DFT results

* 4H-silicon carbide, pair made of a Sc atom occupying a Si lattice site and interstitial F, 4H polytype, charge -1, spin 1/2, on the quasi-cubic site of Si, about C1 symmetry, nucleus: Si with 1 F at 1.88 Å and 4 C at 1.89 to 1.97 Å, 1.92 Å from the atom with the most spin: HSE06 (remark: this charge is never the stable one) net unpaired spin inside the atomic Voronoi polyhedron 0.000 electrons, site-projected net spin of s character (PAW sphere) -0.003 electrons, l = 1 component of the spin population in the atom's PAW sphere -0.009 electrons, d-orbital spin population in the atom's PAW sphere 0.006 electrons
* a regular Zn-O bond near the interface of amorphous Al2O3 on amorphous In3GaZn2O8, 0.6 Å into the amorphous In3GaZn2O8 from interface 2, total charge 0, reaction: Zn-O + H2 → Zn-H + H-O: HISS (remark: one path at one site in one model; may include a change elsewhere in the stack; the top is that of the reactants' approach, before the bond breaks; not checked against measurements) energy at the top of the minimum-energy path relative to the unreacted neutral site and isolated H2 1.82 eV
* bixbyite indium oxide, pair made of an Al atom occupying an In lattice site and a Ga atom occupying an In lattice site, charge +1, spin 1/2, on the In site with 6 O at a mean 2.18 Å and the In site with 6 O at a mean 2.19 Å, about C1 symmetry, nucleus: O with 4 In at 2.12 to 2.27 Å, 2.71 Å from the atom with the most spin: DD-PBE0 on HSE06 geometries a_iso(¹⁷O) -7.74 MHz, anisotropic part b of the ¹⁷O hyperfine interaction (A∥ = a_iso + 2b) -10.8 MHz, quadrupolar coupling constant χ of oxygen-17 -1.43 MHz, net unpaired spin inside the atomic Voronoi polyhedron 0.059 electrons
* α-cristobalite SiO2(101) with 4.9 single silanols per nm², reaction O-La(C5H5)2* + O3 → O-La(C5H5)(C5H5O3)* (oxidant's insertion; following O-H* + LaCp3 → O-La(C5H5)2* + CpH; the grafted La is bonded to two O and two OH of the surface), 1.63 nm² cell: rev-vdW-DF2//r2SCAN+rVV10 (remark: not checked against measurements; one determinant describes ozone poorly; other bonds change too) barrier height with respect to an intermediate 0.61 eV, relative energy of the transition state (zero = separated reactants) -0.25 eV, backward barrier from an intermediate 0.58 eV
* a-CaMgSi2O6, one triplet O2 molecule, at one cell's bottleneck, in a ring of 2 Ca, 1 Mg, 3 Si and 6 O atoms, centred 1.74 Å from the nearest atom of the undisturbed glass, closest contact O to O 2.30 Å, at the transition state: r2SCAN+rVV10 (remark: a learned potential made the glass; bonds of the glass change; the search can miss sites where the gas takes an electron or reacts; a lower path may be missing) highest harmonic frequency of the guest (host atoms fixed) 1440 cm^-1, 2nd highest guest harmonic frequency in the frozen-host approximation 340 cm^-1, 3rd highest guest harmonic frequency in the frozen-host approximation 320 cm^-1, 4th highest harmonic frequency from the guest-only partial Hessian 210 cm^-1, 5th highest harmonic frequency from the guest-only partial Hessian 170 cm^-1
* a free-standing (010) film of 6 cation layers cut from polar orthorhombic (Pca21) HfO2, polar axis c, at -3% biaxial strain, bare: HSE06 on r2SCAN+rVV10 geometries (remark: not checked against measurements; it may have no barrier to the lower form; only metastable) surface energy σ (mean of both faces, relative to the equally strained crystal) 1.89 J m⁻², ΔE vs. unstrained bulk m-phase (P21/c) 649.4 meV per cation, size of the vacuum-level shift from one face to the other 0.00 eV
* β-Ga2O3 (C2/m) with Re on 8.33% of the Ga sites (3.2×10²¹ cm⁻³), periodic array of neutral dopants, site beside 6 O, at the undoped r2SCAN lattice, no spin-orbit coupling: HSE06 on r2SCAN geometries (remark: not checked against measurements) computed average energy of the next-to-lowest majority-spin dopant-induced band in the gap, from the valence band edge 3.29 eV, computed E − E_V at the bottom of the second-lowest majority-spin in-gap impurity band 3.12 eV, computed top of the second-lowest majority-spin impurity band in the gap above the valence band edge 3.40 eV, filling of the second-lowest spin-majority impurity band within the gap 100 %, Re character of the second-lowest majority-spin impurity band in the band gap 82 %, fraction of the second-lowest majority-spin in-gap impurity band localized on the neighbors of Re 9 %
* gallium nitride, pair made of a Fe atom occupying a Ga lattice site and interstitial Be, charge +1, Cs symmetry, local vibrational mode: the 5th highest of 7, in a phonon gap: r2SCAN (remark: its lab check passed, but had no case like this) harmonic frequency 470 cm^-1, ν̃_harm (¹⁴N → ¹⁵N at an N 1.79 Å from the defect Be) 466 cm^-1
* amorphous In-Ga oxide (In:Ga = 3:1), H atom (neighbours In at 1.92 Å (which has 5 O), In at 2.14 Å (6 O); nearest O at 2.52 and 2.58 Å) at an O vacancy holding one H (charge +1; as H on metal; the missing O was bonded to 3 In and 1 Ga; nearest metals In at 2.1 Å, Ga at 2.2 Å, In at 2.2 Å, In at 2.5 Å and In at 3.4 Å): HSE06 on r2SCAN geometries (remark: such values missed their lab check, which had only other elements; a learned potential made the glass) ²H quadrupole coupling constant C_Q 0.030 MHz, asymmetry parameter η of the electric field gradient tensor 0.62
* P-4m2 Si3Ge with 7.5×10²⁰ Ti atoms/cm³ occupying 2.08% of the Si positions, ordered alloy, periodic array of neutral dopants, site beside 2 Si and 2 Ge, at the undoped r2SCAN lattice, no spin-orbit coupling: r2SCAN (remark: the same calculation in HSE06 missed its lab check) computed dopant-induced band-gap change ΔE_g between host-derived band edges 0.192 eV
* silicon vacancy on the silicon/tungsten-terminated (103) face of WSi2 in the C11b structure, unreconstructed: PBEsol (remark: not checked against measurements; this ideal face wouldn't be stable in equilibrium; may not be converged with the cell's size) effective formation energy at 300 °C relative to the stoichiometric bulk crystal 1.45 eV
* gallium arsenide, pair made of a Ga-on-As antisite defect and interstitial H, defect charge of -1: r2SCAN (remark: such values missed their lab check; one k-point can split like atoms by about 0.3 eV) mean initial-state As 3d binding energy shift of 2 atoms at 3.6 Å from the defect centre, relative to the pristine crystal -0.19 eV, mean initial-state As 3d binding energy shift of 2 atoms at 3.7 Å from the defect centre, relative to the pristine crystal -0.30 eV, initial-state ΔBE(As 3d) vs. defect-free crystal (single atom at r = 3.9 Å from defect center) -0.07 eV, initial-state ΔBE(As 3d) vs. defect-free crystal (single atom at r = 4.3 Å from defect center) -0.36 eV, mean initial-state As 3d binding energy shift of 2 atoms at 4.5 Å from the defect centre, relative to the pristine crystal -0.32 eV
* partially F-terminated AlN(0001) (three F to every four top Al atoms), surface Al atom (bonded to F and 3 N; 1.8 Å below the adsorbate-free surface's top heavy atom; Al-F 1.66 Å, Al-N 1.87 to 1.90 Å; one of 2 alike) beside intact adsorbed AlCl3, surface coverage 1.00 nm⁻²: r2SCAN ΔSCF on r2SCAN+rVV10 geometries (remark: its lab check passed, but had no case like this; the slab has an unscreened polarization field; partly dissociated, with a bond stretched by over 18%; the slab's own field lowers the top's lines by roughly 0.55 eV against the substrate's; its calibration, in a metal, may not carry over; at best metastable, as a reacted form is lower; a bond of the surface opens) E_B(Al 2p3/2) (adsorbate-free surface E_vac = 0, calibrated to one experimental line) 79.57 eV
* hydroxylated hexagonal La2O3(0001), with 10.0 OH per nm², reaction O-H* + O-AlMe(OiPr)* → (O)2Al(OiPr)* + CH4 (later ligand exchange; following O-H* + AlMe2(OiPr) → O-AlMe(OiPr)* + CH4; the grafted Al is bonded to one O and one OH of the surface), 1.20 nm² cell: RPBE//r2SCAN+rVV10 (remark: not checked against measurements; may be largely strain) energy of reaction to the separated products -0.89 eV, ΔE_r to the adsorbed product state, prior to desorption -0.79 eV, ΔE_des of the gaseous product -0.10 eV
* amorphous gallium zinc oxide with an atomic Ga:Zn ratio of 1:5, O atom (bonded to 4 Zn; 2.20 Å from the defect) at interstitial H (charge +1; as a hydroxyl; nearest metals Zn at 2.3 Å, Zn at 2.5 Å, Zn at 2.5 Å, Zn at 2.6 Å and Zn at 2.7 Å): LAK on r2SCAN geometries (remark: such values missed their lab check; a learned potential made the glass) ¹⁷O quadrupole coupling constant (C_Q) -1.56 MHz
* F-modified monolayer MoS2 (1.4 F/nm²), recoil ejection of F from the surface, F knocked outward at 0° to the surface normal, no atom higher, 1 F-S bond to the substrate, 1.40 nm² supercell at 0 K: r2SCAN (remark: not checked against measurements) neutral F removal energy at frozen geometry 2.42 eV